First-principles data

## Zr6SnSb in Amm2
DFT (r2SCAN) results
Sb 5s electron count per atom (filled states): 1.5
barycentre of the filled part of the Sb 5s band referenced to the Fermi energy: -10.38 eV
Sb 5p electron count per atom (filled states): 3.6
barycentre of the filled part of the Sb 5p band referenced to the Fermi energy: -3.85 eV